Q: What does DFT-r2SCAN give for the (10-12) surface of Zr2PbC (P63/mmc)?
A: The WF is 3.30 eV.

Task: estimate the DFT-HSE06 result for tetragonal F4LiY.
Answer: theoretical direct band gap 10.42 eV
In the lab, it shows a band gap of 10.48 eV.